Relaxed structures from a DFT study of the reaction O-Ta(NMe2)4* + NH3 → O-Ta(NH2)(NMe2)3* + HNMe2 (co-reactant's ligand exchange; following O-H* + Ta(NMe2)5 → O-Ta(NMe2)4* + HNMe2; the grafted Ta is bonded to one O of the surface) on α-cristobalite SiO2(101) with 4.9 single silanols per nm²

They can include metastable forms and reference structures, such as a clean host or a free molecule. Learned potentials proposed many of the starting structures, and made any amorphous part.

A slab (C6H35N4O64Si32Ta), relaxed in r2SCAN+rVV10 with the first 40 atoms held:
142
Lattice="12.8567 0 0 -2.0524 12.6918 0 0 0 27.5" pbc="T T F"
H 7.08 2.814 6
H 3.353 5.987 6
H -0.375 9.16 6
H 8.755 12.333 6
H 1.73 0.184 6.474
H 10.859 3.357 6.474
H 7.132 6.53 6.474
H 3.405 9.703 6.474
O 5.86 1.102 7.332
O 2.133 4.275 7.332
O 11.262 7.448 7.332
O 7.535 10.621 7.332
Si 6.589 2.542 7.355
Si 2.862 5.715 7.355
Si -0.866 8.888 7.355
Si 8.264 12.061 7.355
Si 2.254 0.294 7.843
O 9.266 0.518 7.774
Si 11.383 3.467 7.843
O 5.539 3.691 7.774
Si 7.656 6.64 7.843
O 1.812 6.864 7.774
Si 3.929 9.813 7.843
O 10.942 10.037 7.774
O 0 2.816 7.898
O 9.129 5.989 7.898
O 5.402 9.162 7.898
O 1.675 12.335 7.898
Si 5.232 0.017 8.345
O 2.383 1.84 8.29
Si 1.505 3.19 8.345
O 11.512 5.013 8.29
Si 10.634 6.363 8.345
O 7.785 8.186 8.29
Si 6.907 9.536 8.345
O 4.058 11.358 8.29
O 7.806 2.577 8.414
O 4.078 5.75 8.414
O 0.351 8.923 8.414
O 9.48 12.096 8.414
Si 9.108 1.722 8.847
O 10.408 2.679 8.862
Si 5.377 4.89 8.855
O 6.679 5.847 8.864
Si 1.649 8.067 8.857
O 2.956 9.016 8.865
Si 10.777 11.238 8.852
O -0.775 12.191 8.865
O 5.276 0.638 9.829
O 1.533 3.829 9.825
O 10.663 7.009 9.821
O 6.907 10.157 9.835
O 8.939 1.151 10.345
O 10.548 10.674 10.348
O 5.188 4.308 10.353
O 1.438 7.526 10.367
O 0.076 2.16 11.236
O 9.15 5.378 11.214
O 1.746 11.669 11.24
Si 4.599 0.384 11.268
Si 0.865 3.575 11.265
Si 9.971 6.774 11.251
O 5.458 8.541 11.323
Si 6.25 9.958 11.295
O 3.573 1.604 11.553
O -0.152 4.783 11.6
O 8.973 7.994 11.583
O 5.265 11.19 11.62
Si 9.402 1.401 11.873
Si 5.644 4.517 11.895
Si 1.901 7.717 11.908
Si 11.053 10.869 11.874
O 3.367 7.086 12.13
O -0.335 10.239 12.052
O 10.861 0.775 12.163
O 9.534 2.975 12.219
O 7.124 3.927 12.159
O 5.738 6.084 12.264
O 2.019 9.268 12.349
O -1.677 12.432 12.267
O 5.734 0.418 12.415
Si 12.416 1.126 12.38
O 2.022 3.575 12.398
Si 8.669 4.329 12.358
O 11.121 6.753 12.39
Si 4.909 7.464 12.406
O 7.429 9.968 12.405
Si 1.188 10.662 12.393
Si 3.343 2.694 12.725
Si -0.407 5.902 12.744
Si 8.744 9.097 12.748
O 8.325 0.673 12.82
O 4.604 3.706 12.839
O 0.849 6.913 12.846
O 10.014 10.095 12.847
Si 5.043 12.303 12.788
O -0.197 1.815 13.842
O 8.91 5.015 13.822
O 1.339 11.409 13.82
O 5.043 8.067 13.91
H 3.258 0.962 14.133
O 3.02 1.903 14.116
H 9.826 4.998 14.134
H 0.716 1.774 14.161
O -0.755 5.163 14.157
H 8.68 7.417 14.229
H 5.923 8.332 14.205
O 8.432 8.347 14.161
O 4.938 11.625 14.222
H -0.419 4.267 14.274
H 1.977 10.985 14.483
H 3.394 9.504 14.698
H 7.205 12.065 14.803
H 6.646 2.266 15.278
H 8.177 10.673 15.304
N 3.091 10.122 15.448
C 7.563 11.507 15.663
H 8.019 1.278 15.8
C 7.049 1.672 16.11
H 2.503 9.589 16.074
Ta 4.539 11.405 16.14
H 4.387 1.726 16.162
H 8.217 12.162 16.256
N 6.141 0.594 16.462
N 6.463 11.014 16.489
C 4.844 1.069 16.908
H 7.21 2.344 16.963
H 4.17 0.229 17.09
H 7.586 9.363 17.164
H 3.581 8.734 17.574
C 7.008 10.204 17.568
H 4.941 1.636 17.844
N 3.963 10.769 17.976
H 6.216 9.811 18.2
H 7.692 10.797 18.191
C 3.537 9.448 18.395
H 2.515 9.463 18.801
H 4.407 12.623 18.878
H 4.186 9.065 19.196
C 4.103 11.615 19.153
H 3.158 11.672 19.712
H 4.86 11.207 19.839

A slab (C6H35N4O64Si32Ta), relaxed in r2SCAN+rVV10 with the first 40 atoms held:
142
Lattice="12.8567 0 0 -2.0524 12.6918 0 0 0 27.5" pbc="T T F"
H 7.08 2.814 6
H 3.353 5.987 6
H -0.375 9.16 6
H 8.755 12.333 6
H 1.73 0.184 6.474
H 10.859 3.357 6.474
H 7.132 6.53 6.474
H 3.405 9.703 6.474
O 5.86 1.102 7.332
O 2.133 4.275 7.332
O 11.262 7.448 7.332
O 7.535 10.621 7.332
Si 6.589 2.542 7.355
Si 2.862 5.715 7.355
Si -0.866 8.888 7.355
Si 8.264 12.061 7.355
Si 2.254 0.294 7.843
O 9.266 0.518 7.774
Si 11.383 3.467 7.843
O 5.539 3.691 7.774
Si 7.656 6.64 7.843
O 1.812 6.864 7.774
Si 3.929 9.813 7.843
O 10.942 10.037 7.774
O 0 2.816 7.898
O 9.129 5.989 7.898
O 5.402 9.162 7.898
O 1.675 12.335 7.898
Si 5.232 0.017 8.345
O 2.383 1.84 8.29
Si 1.505 3.19 8.345
O 11.512 5.013 8.29
Si 10.634 6.363 8.345
O 7.785 8.186 8.29
Si 6.907 9.536 8.345
O 4.058 11.358 8.29
O 7.806 2.577 8.414
O 4.078 5.75 8.414
O 0.351 8.923 8.414
O 9.48 12.096 8.414
Si 10.78 11.24 8.848
Si 9.106 1.721 8.852
O 10.408 2.676 8.863
Si 5.376 4.89 8.856
O 6.679 5.847 8.864
Si 1.646 8.066 8.853
O 2.955 9.014 8.866
O -0.774 12.193 8.865
O 5.275 0.672 9.812
O 1.547 3.832 9.823
O 10.672 7.003 9.822
O 6.897 10.127 9.855
O 5.185 4.303 10.35
O 10.574 10.673 10.345
O 8.935 1.152 10.355
O 1.404 7.518 10.353
O 0.098 2.153 11.218
O 9.202 5.344 11.226
O 1.838 11.636 11.207
Si 4.627 0.388 11.253
Si 0.887 3.567 11.264
Si 10.005 6.75 11.262
Si 6.299 9.922 11.344
O 5.513 8.513 11.426
O 3.559 1.556 11.584
O -0.132 4.769 11.61
O 8.999 7.964 11.602
O 5.304 11.14 11.706
Si 9.423 1.373 11.883
Si 5.662 4.491 11.888
Si 1.934 7.672 11.875
Si -1.747 10.874 11.858
O 3.393 7.009 11.996
O -0.27 10.253 12.023
O 10.892 0.752 12.134
O 7.146 3.892 12.111
O 9.549 2.942 12.256
O 5.759 6.045 12.294
O 2.077 9.226 12.322
Si 1.266 10.624 12.34
O -1.628 12.436 12.257
O 5.788 0.453 12.366
Si 12.442 1.119 12.362
O 2.041 3.559 12.398
Si 8.682 4.3 12.358
O 11.164 6.746 12.39
Si 4.898 7.408 12.446
O 7.509 9.948 12.43
Si 3.356 2.676 12.737
O 8.376 0.616 12.848
O 4.632 3.663 12.829
Si -0.371 5.89 12.753
O 0.895 6.894 12.849
Si 8.837 9.078 12.767
O 10.094 10.091 12.838
Si 5.047 12.302 12.814
O -0.182 1.812 13.824
O 8.869 4.997 13.825
O 1.411 11.386 13.774
O 4.871 7.893 13.972
H 0.732 1.785 14.142
O 3.025 1.92 14.147
H 3.307 0.996 14.194
H 9.778 5.024 14.154
O -0.708 5.159 14.171
H 8.532 7.408 14.212
O 8.681 8.36 14.215
H -0.408 4.248 14.268
O 4.773 11.703 14.266
H 5.424 8.584 14.424
H 2.09 11.084 14.408
H 6.738 10.164 14.632
H 3.06 8.477 15.147
H 1.385 9.062 15.145
H 8.007 0.935 15.197
N 6.188 9.838 15.418
C 2.307 9.002 15.735
H 6.891 2.05 16.002
H 6.783 9.283 16.019
N 2.77 10.339 16.102
Ta 4.658 10.978 16.107
C 7.606 1.232 16.16
H 0.833 11.139 16.347
H 2.08 8.408 16.629
N 6.966 0.112 16.841
H 8.43 1.625 16.768
C 1.775 11.054 16.899
H 2.12 12.062 17.138
H 1.57 10.525 17.839
N 5.02 10.153 17.909
H 6.879 11.14 18.009
C 6.589 0.504 18.191
H 5.887 1.347 18.16
H 3.279 9.022 18.233
H 6.915 9.449 18.539
C 6.313 10.369 18.534
H 4.776 8.218 18.726
C 4.258 9.187 18.674
H 4.067 12.37 18.722
H 7.467 0.832 18.764
H 6.194 10.683 19.58
H 4.118 9.532 19.708

A slab (C6H35N4O64Si32Ta), relaxed in r2SCAN+rVV10 with the first 40 atoms held:
142
Lattice="12.8567 0 0 -2.0524 12.6918 0 0 0 27.5" pbc="T T F"
H 7.08 2.814 6
H 3.353 5.987 6
H -0.375 9.16 6
H 8.755 12.333 6
H 1.73 0.184 6.474
H 10.859 3.357 6.474
H 7.132 6.53 6.474
H 3.405 9.703 6.474
O 5.86 1.102 7.332
O 2.133 4.275 7.332
O 11.262 7.448 7.332
O 7.535 10.621 7.332
Si 6.589 2.542 7.355
Si 2.862 5.715 7.355
Si -0.866 8.888 7.355
Si 8.264 12.061 7.355
Si 2.254 0.294 7.843
O 9.266 0.518 7.774
Si 11.383 3.467 7.843
O 5.539 3.691 7.774
Si 7.656 6.64 7.843
O 1.812 6.864 7.774
Si 3.929 9.813 7.843
O 10.942 10.037 7.774
O 0 2.816 7.898
O 9.129 5.989 7.898
O 5.402 9.162 7.898
O 1.675 12.335 7.898
Si 5.232 0.017 8.345
O 2.383 1.84 8.29
Si 1.505 3.19 8.345
O 11.512 5.013 8.29
Si 10.634 6.363 8.345
O 7.785 8.186 8.29
Si 6.907 9.536 8.345
O 4.058 11.358 8.29
O 7.806 2.577 8.414
O 4.078 5.75 8.414
O 0.351 8.923 8.414
O 9.48 12.096 8.414
Si 9.109 1.721 8.848
Si 10.779 11.238 8.849
O 10.409 2.677 8.864
Si 5.376 4.893 8.86
O 6.681 5.845 8.865
Si 1.643 8.066 8.854
O 2.955 9.012 8.865
O -0.773 12.192 8.864
O 5.25 0.619 9.845
O 1.546 3.854 9.809
O 10.666 7.004 9.822
O 6.95 10.137 9.842
O 8.937 1.15 10.349
O 1.38 7.518 10.349
O 10.561 10.671 10.341
O 5.189 4.342 10.374
O 0.167 2.118 11.197
Si 0.894 3.563 11.247
O 9.216 5.333 11.232
Si 4.657 0.345 11.318
Si 10.01 6.747 11.267
O 5.497 8.49 11.294
Si 6.317 9.888 11.302
O 1.869 11.603 11.363
O -0.168 4.72 11.607
O 8.997 7.949 11.619
O 5.319 11.114 11.631
O 3.614 1.53 11.683
Si 9.453 1.364 11.867
Si 5.664 4.519 11.916
O 3.388 6.997 11.937
Si 1.914 7.648 11.872
Si -1.748 10.847 11.855
O -0.288 10.187 11.987
O 10.931 0.761 12.094
O 7.147 3.919 12.132
Si 12.484 1.099 12.342
O 9.542 2.929 12.261
O -1.603 12.409 12.255
O 5.854 0.404 12.413
O 2.071 3.597 12.354
Si 8.694 4.299 12.367
O 5.743 6.069 12.367
O 11.176 6.737 12.385
Si 4.881 7.437 12.367
O 2.057 9.18 12.368
O 7.473 9.886 12.434
Si 1.217 10.569 12.445
Si -0.381 5.851 12.75
O 8.438 0.573 12.837
Si 3.356 2.708 12.761
O 0.91 6.817 12.836
Si 8.828 9.065 12.787
O 10.064 10.102 12.833
Si 5.136 12.232 12.786
O 4.646 3.677 12.86
O -0.166 1.809 13.801
O 8.884 4.975 13.84
O 4.946 8.063 13.862
O 1.163 11.204 13.918
H 4.747 9 13.977
H 0.747 1.812 14.126
H 9.799 5.073 14.141
O 2.932 2.045 14.194
O -0.74 5.121 14.163
O 8.74 8.366 14.244
O 4.962 11.531 14.213
H -0.449 4.206 14.26
H 8.399 7.467 14.279
H 3.225 1.141 14.365
H 5.199 0.528 14.467
H 1.896 11.608 14.45
H 8.542 2.394 14.967
H 6.94 10.359 15.242
N 5.022 0.076 15.361
H 10.273 0.665 15.397
H 6.952 2.231 15.727
H 6.336 8.764 15.677
C 8.025 2.082 15.88
H 4.532 0.734 15.957
C 6.604 9.745 16.078
Ta 4.806 12.1 16.121
N 8.323 0.69 16.193
C 9.746 0.445 16.334
H 7.884 12.099 16.603
H 8.342 2.739 16.698
H 7.449 9.612 16.764
N 5.478 10.362 16.777
H 10.169 1.087 17.117
H 4.587 8.543 17.358
H 1.884 11.943 17.427
C 4.952 9.479 17.799
N 3.88 12.436 17.878
H 4.132 9.958 18.33
C 2.488 12.31 18.256
H 5.737 9.218 18.52
H 4.126 0.579 18.597
H 7.791 0.185 18.771
C 6.743 0.063 19.044
H 2.373 11.604 19.09
H 6.401 0.994 19.516
H 4.627 11.96 19.8

A slab (C8H42N5O64Si32Ta), relaxed in r2SCAN+rVV10 with the first 40 atoms held:
152
Lattice="12.8567 0 0 -2.0524 12.6918 0 0 0 27.5" pbc="T T F"
H 7.08 2.814 6
H 3.353 5.987 6
H -0.375 9.16 6
H 8.755 12.333 6
H 1.73 0.184 6.474
H 10.859 3.357 6.474
H 7.132 6.53 6.474
H 3.405 9.703 6.474
O 5.86 1.102 7.332
O 2.133 4.275 7.332
O 11.262 7.448 7.332
O 7.535 10.621 7.332
Si 6.589 2.542 7.355
Si 2.862 5.715 7.355
Si -0.866 8.888 7.355
Si 8.264 12.061 7.355
Si 2.254 0.294 7.843
O 9.266 0.518 7.774
Si 11.383 3.467 7.843
O 5.539 3.691 7.774
Si 7.656 6.64 7.843
O 1.812 6.864 7.774
Si 3.929 9.813 7.843
O 10.942 10.037 7.774
O 0 2.816 7.898
O 9.129 5.989 7.898
O 5.402 9.162 7.898
O 1.675 12.335 7.898
Si 5.232 0.017 8.345
O 2.383 1.84 8.29
Si 1.505 3.19 8.345
O 11.512 5.013 8.29
Si 10.634 6.363 8.345
O 7.785 8.186 8.29
Si 6.907 9.536 8.345
O 4.058 11.358 8.29
O 7.806 2.577 8.414
O 4.078 5.75 8.414
O 0.351 8.923 8.414
O 9.48 12.096 8.414
Si 9.108 1.721 8.846
Si 5.377 4.886 8.848
O 10.406 2.68 8.862
O 6.676 5.848 8.865
Si 1.653 8.068 8.86
O 2.956 9.019 8.863
Si 10.778 11.239 8.853
O -0.776 12.193 8.864
O 5.273 0.664 9.815
O 1.527 3.828 9.826
O 10.657 6.997 9.828
O 6.871 10.183 9.831
O 8.938 1.138 10.337
O 5.189 4.247 10.32
O 1.48 7.53 10.378
O 10.567 10.67 10.351
Si 4.588 0.401 11.247
O 0.042 2.182 11.239
O 9.144 5.374 11.24
O 1.75 11.676 11.188
Si 0.85 3.585 11.264
Si 9.971 6.766 11.263
O 5.456 8.538 11.288
Si 6.23 9.966 11.299
O 3.546 1.607 11.542
O -0.146 4.813 11.594
O 8.977 7.994 11.592
O 5.222 11.147 11.724
Si 9.392 1.381 11.87
Si 5.643 4.474 11.855
Si 1.92 7.749 11.926
Si 11.068 10.881 11.878
O 5.746 6.054 12.143
O -0.318 10.269 12.087
O 10.852 0.758 12.163
O 9.533 2.956 12.212
O 7.119 3.891 12.151
O 3.385 7.13 12.214
O 2.031 9.305 12.34
O -1.679 12.448 12.256
O 5.725 0.445 12.385
Si 12.401 1.134 12.38
O 2.001 3.576 12.402
Si 8.662 4.303 12.365
O 11.12 6.761 12.404
Si 4.956 7.437 12.366
O 7.434 9.979 12.384
Si 1.215 10.706 12.383
Si 3.323 2.692 12.719
Si -0.395 5.923 12.747
Si 8.747 9.117 12.734
O 8.31 0.656 12.803
O 4.584 3.71 12.811
O 0.852 6.948 12.848
O 10.027 10.096 12.846
Si 5.002 12.316 12.842
O -0.209 1.815 13.844
O 8.889 4.964 13.841
O 1.389 11.526 13.759
O 5.311 7.963 13.871
H 6.264 8.009 14.049
O 3.009 1.917 14.118
H 3.304 0.993 14.166
H 0.703 1.763 14.164
H 9.8 4.931 14.164
O -0.724 5.181 14.162
O 8.373 8.383 14.152
H -0.372 4.291 14.283
H 8.798 7.536 14.327
O 4.812 11.785 14.328
H 6.629 1.72 14.465
H 2.002 11.272 14.538
H 3.153 9.082 14.821
H 5.289 2.69 15.069
H 7.847 12.667 15.217
H 8.568 1.125 15.301
H 1.461 9.147 15.284
C 6.163 2.105 15.368
H 5.017 9.129 15.389
C 2.481 9.352 15.635
H 6.873 2.794 15.849
C 9.212 0.493 15.906
N 2.622 10.76 15.989
H 6.343 9.766 16.079
N 5.338 9.678 16.183
H 0.533 10.979 16.184
N 5.775 1.042 16.286
Ta 4.436 11.862 16.292
H 9.823 1.144 16.548
H 2.661 8.668 16.479
N 6.393 12.249 16.708
C 1.447 11.181 16.757
H 4.074 2.086 16.962
H 5.173 9.125 17.017
H 8.001 10.887 16.964
H 1.481 12.25 16.957
C 4.994 1.638 17.362
C 7.28 11.487 17.55
H 1.355 10.655 17.715
H 5.561 2.441 17.853
H 4.729 0.898 18.114
H 3.211 9.671 18.222
H 6.722 10.812 18.2
H 7.885 12.146 18.189
N 4.188 11.531 18.287
H 7.306 0.574 18.816
C 3.651 10.36 18.941
C 4.776 12.408 19.287
H 4.439 9.823 19.495
H 2.876 10.616 19.678
H 5.528 11.884 19.895
H 6.058 0.083 19.979

A slab (C8H42N5O64Si32Ta), relaxed in r2SCAN+rVV10 with the first 40 atoms held:
152
Lattice="12.8567 0 0 -2.0524 12.6918 0 0 0 27.5" pbc="T T F"
H 7.08 2.814 6
H 3.353 5.987 6
H -0.375 9.16 6
H 8.755 12.333 6
H 1.73 0.184 6.474
H 10.859 3.357 6.474
H 7.132 6.53 6.474
H 3.405 9.703 6.474
O 5.86 1.102 7.332
O 2.133 4.275 7.332
O 11.262 7.448 7.332
O 7.535 10.621 7.332
Si 6.589 2.542 7.355
Si 2.862 5.715 7.355
Si -0.866 8.888 7.355
Si 8.264 12.061 7.355
Si 2.254 0.294 7.843
O 9.266 0.518 7.774
Si 11.383 3.467 7.843
O 5.539 3.691 7.774
Si 7.656 6.64 7.843
O 1.812 6.864 7.774
Si 3.929 9.813 7.843
O 10.942 10.037 7.774
O 0 2.816 7.898
O 9.129 5.989 7.898
O 5.402 9.162 7.898
O 1.675 12.335 7.898
Si 5.232 0.017 8.345
O 2.383 1.84 8.29
Si 1.505 3.19 8.345
O 11.512 5.013 8.29
Si 10.634 6.363 8.345
O 7.785 8.186 8.29
Si 6.907 9.536 8.345
O 4.058 11.358 8.29
O 7.806 2.577 8.414
O 4.078 5.75 8.414
O 0.351 8.923 8.414
O 9.48 12.096 8.414
Si 9.107 1.722 8.842
Si 10.776 11.237 8.85
O 10.405 2.681 8.863
Si 5.376 4.886 8.851
O 6.677 5.847 8.867
Si 1.654 8.072 8.869
O 2.963 9.013 8.859
O -0.779 12.193 8.864
O 5.302 0.675 9.805
O 1.528 3.822 9.832
O 10.645 6.984 9.836
O 6.89 10.165 9.836
O 8.933 1.137 10.335
O 5.183 4.266 10.333
O 10.53 10.657 10.335
O 1.487 7.585 10.407
O 1.765 11.654 11.116
Si 4.57 0.384 11.211
O -0.021 2.226 11.239
Si 0.847 3.595 11.271
O 9.103 5.391 11.267
Si 9.953 6.77 11.27
O 5.458 8.525 11.311
Si 6.226 9.954 11.289
O 3.53 1.602 11.46
O -0.107 4.856 11.602
O 8.971 8.01 11.597
O 5.218 11.155 11.652
Si 11.062 10.891 11.848
Si 9.374 1.387 11.866
Si 5.59 4.467 11.884
Si 1.887 7.852 11.965
O -0.333 10.278 12.032
O 10.829 0.775 12.19
O 9.488 2.961 12.216
O 7.077 3.913 12.201
O 5.657 6.042 12.22
O -1.699 12.467 12.188
O 3.347 7.22 12.291
O 5.714 0.457 12.358
Si 12.387 1.144 12.363
O 1.978 3.513 12.426
Si 8.625 4.313 12.384
O 11.092 6.752 12.419
Si 4.925 7.461 12.415
O 1.988 9.39 12.416
O 7.413 9.988 12.397
Si 1.169 10.822 12.416
Si 3.301 2.605 12.706
Si 8.746 9.143 12.728
O 8.299 0.643 12.804
O 4.545 3.656 12.819
Si -0.391 5.959 12.753
O 10.011 10.135 12.842
Si 4.981 12.313 12.767
O 0.815 7.022 12.868
O 1.286 11.722 13.701
O -0.194 1.772 13.849
H 3.165 0.729 13.929
O 8.878 4.941 13.874
O 5.339 8.011 13.907
O 3.05 1.724 14.044
H 0.728 1.7 14.138
H 6.299 7.984 14.051
H 9.804 4.935 14.154
O -0.705 5.201 14.168
O 8.389 8.416 14.161
O 4.81 11.69 14.235
H -0.315 4.326 14.279
H 8.844 7.585 14.337
H 7.15 1.861 14.516
H 7.346 11.311 14.598
H 10.44 0.028 14.685
H 5.506 2.492 14.714
H 3.362 9.398 14.79
H 2.429 11.492 14.96
C 6.429 2.239 15.238
H 1.675 9.37 15.295
H 5.402 9.415 15.317
C 7.78 12.037 15.284
C 2.687 9.646 15.605
H 9.854 1.874 15.744
H 6.84 3.159 15.673
N 2.752 11.095 15.878
N 8.798 0.078 16.005
H 8.462 11.517 15.974
H 6.723 9.927 16.116
Ta 4.86 12.135 16.149
N 5.707 9.921 16.15
N 6.167 1.258 16.294
H 0.709 11.115 16.4
C 9.355 1.309 16.542
H 2.948 9.061 16.49
C 1.661 11.482 16.792
H 1.608 12.567 16.85
H 4.371 2.175 16.881
H 8.575 1.937 16.97
H 5.449 9.356 16.952
H 10.107 1.108 17.317
C 5.321 1.843 17.318
H 5.806 2.726 17.754
H 1.821 11.078 17.791
H 5.12 1.123 18.108
H 3.649 9.915 18.146
N 4.665 11.754 18.129
H 7.728 0.855 18.601
C 4.189 10.58 18.817
C 5.371 12.613 19.069
H 5.019 10.013 19.27
H 6.272 12.123 19.464
H 3.508 10.844 19.639
H 6.78 0.168 19.925

A slab (C8H42N5O64Si32Ta), relaxed in r2SCAN+rVV10 with the first 40 atoms held:
152
Lattice="12.8567 0 0 -2.0524 12.6918 0 0 0 27.5" pbc="T T F"
H 7.08 2.814 6
H 3.353 5.987 6
H -0.375 9.16 6
H 8.755 12.333 6
H 1.73 0.184 6.474
H 10.859 3.357 6.474
H 7.132 6.53 6.474
H 3.405 9.703 6.474
O 5.86 1.102 7.332
O 2.133 4.275 7.332
O 11.262 7.448 7.332
O 7.535 10.621 7.332
Si 6.589 2.542 7.355
Si 2.862 5.715 7.355
Si -0.866 8.888 7.355
Si 8.264 12.061 7.355
Si 2.254 0.294 7.843
O 9.266 0.518 7.774
Si 11.383 3.467 7.843
O 5.539 3.691 7.774
Si 7.656 6.64 7.843
O 1.812 6.864 7.774
Si 3.929 9.813 7.843
O 10.942 10.037 7.774
O 0 2.816 7.898
O 9.129 5.989 7.898
O 5.402 9.162 7.898
O 1.675 12.335 7.898
Si 5.232 0.017 8.345
O 2.383 1.84 8.29
Si 1.505 3.19 8.345
O 11.512 5.013 8.29
Si 10.634 6.363 8.345
O 7.785 8.186 8.29
Si 6.907 9.536 8.345
O 4.058 11.358 8.29
O 7.806 2.577 8.414
O 4.078 5.75 8.414
O 0.351 8.923 8.414
O 9.48 12.096 8.414
Si 9.104 1.718 8.853
O 10.407 2.674 8.865
Si 5.377 4.894 8.859
O 6.683 5.844 8.865
Si 1.646 8.069 8.854
O 2.958 9.01 8.865
Si 10.78 11.239 8.85
O -0.776 12.195 8.864
O 5.286 0.645 9.824
O 1.542 3.812 9.834
O 10.64 6.978 9.837
O 6.95 10.171 9.825
O 8.908 1.143 10.348
O 10.577 10.664 10.345
O 5.18 4.364 10.377
O 1.392 7.543 10.361
O 0.051 2.137 11.215
O 5.534 8.43 11.189
O 1.784 11.614 11.185
Si 4.62 0.337 11.258
Si 0.869 3.536 11.268
O 9.23 5.275 11.273
Si 9.998 6.706 11.288
Si 6.29 9.867 11.259
O 3.588 1.543 11.575
O -0.129 4.754 11.618
O 5.225 11.021 11.619
O 8.97 7.893 11.66
Si 9.365 1.299 11.892
Si 5.621 4.523 11.928
Si 1.905 7.712 11.888
Si 11.081 10.857 11.872
O 3.379 7.069 11.999
O 10.853 0.718 12.123
O -0.305 10.241 12.078
O 7.102 3.929 12.166
O 9.443 2.855 12.333
Si 4.904 7.469 12.337
O -1.666 12.423 12.268
O 5.772 0.34 12.389
Si 12.397 1.099 12.356
O 2.01 3.489 12.414
Si 8.657 4.262 12.409
O 5.7 6.068 12.41
O 11.171 6.728 12.4
O 2.04 9.252 12.368
O 7.444 9.878 12.392
Si 1.229 10.663 12.392
Si 3.346 2.632 12.742
O 8.347 0.453 12.812
O 4.581 3.678 12.838
Si -0.363 5.875 12.762
Si 8.784 9.053 12.78
O 10.029 10.081 12.824
Si 5.015 12.136 12.787
O 0.897 6.885 12.853
O -0.25 1.796 13.823
O 5.06 8.233 13.771
H 4.886 9.188 13.764
O 1.4 11.493 13.76
O 8.858 4.955 13.874
H 3.269 0.89 14.119
O 3.083 1.845 14.146
H 0.648 1.729 14.174
H 9.772 5.018 14.182
O -0.689 5.141 14.181
O 4.786 11.383 14.181
H -0.405 4.223 14.264
H 8.424 7.459 14.287
O 8.614 8.403 14.26
H 7.303 1.632 14.6
H 5.72 2.432 14.64
H 7.2 10.99 14.621
H 2.046 11.254 14.551
H 8.248 12.389 14.78
H 3.234 9.021 14.963
C 6.541 2.053 15.252
H 1.517 9.189 15.289
C 7.612 11.694 15.341
H 6.248 9.459 15.607
C 2.518 9.399 15.689
H 6.984 2.907 15.782
N 2.696 10.827 15.923
H 9.795 1.457 16.014
H 8.267 11.148 16.036
N 6.558 12.415 16.036
Ta 4.606 11.869 16.148
N 6.057 1.059 16.211
N 5.584 9.686 16.343
H 0.629 10.993 16.311
H 4.926 8.912 16.364
H 2.606 8.797 16.609
C 9.199 0.863 16.72
H 4.267 2.078 16.653
C 1.586 11.297 16.756
H 1.584 12.384 16.816
H 8.433 1.51 17.142
C 5.161 1.698 17.161
H 6.1 9.669 17.216
H 9.874 0.553 17.531
H 5.662 2.557 17.63
H 1.615 10.897 17.778
H 4.863 1.001 17.941
H 3.492 9.745 18.151
N 4.419 11.633 18.153
H 7.319 0.799 18.673
C 3.975 10.437 18.836
C 5.037 12.527 19.118
H 4.817 9.914 19.319
H 5.97 12.108 19.524
H 3.261 10.677 19.635
H 6.414 0.005 19.968
